Calculated properties

[PW91] Al5InN6 (space group C2/m) (remark: doubtful: it includes the strain energy of another functional's geometry): formation enthalpy = -0.89 eV atom⁻¹
[PBEsol] rhombohedral FeBi2RuO6 (space group R3, #146): formation enthalpy = -1.15 eV atom⁻¹
[r2SCAN] CsRbH2 (space group P4/mmm): formation enthalpy = -0.23 eV atom⁻¹
[r2SCAN] hexagonal ReMoS4 (space group P-6m2, #187) (remark: doubtful: it includes the strain energy of another functional's geometry): formation enthalpy = -0.63 eV atom⁻¹
[r2SCAN] tetragonal Ba2AsTaO6 (space group P4/mmm, #123): formation enthalpy = -2.71 eV atom⁻¹
[PBEsol] orthorhombic Ru3MoHf2Si3 (space group Amm2, #38): formation enthalpy = -0.79 eV atom⁻¹
[PBE] TaP (space group P-6m2): formation enthalpy = -0.95 eV atom⁻¹
[PBEsol] trigonal GaInNSb (space group P3m1, #156): formation enthalpy = 0.10 eV atom⁻¹
[PBEsol] Mn2OSe (space group R-3m): formation enthalpy = -0.62 eV atom⁻¹
[MACE-MPA-0 (machine-learned potential)] tetragonal ZnSnO2 (space group P4/nmm, #129) (remark: doubtful: it includes the strain energy of another functional's geometry): formation enthalpy = -1.31 eV atom⁻¹
[PBEsol] orthorhombic CoAgRuTa (space group Pmmm, #47): formation enthalpy = 0.06 eV atom⁻¹
[PBE] trigonal In6PAs4Sb (space group P3m1, #156): formation enthalpy = -0.20 eV atom⁻¹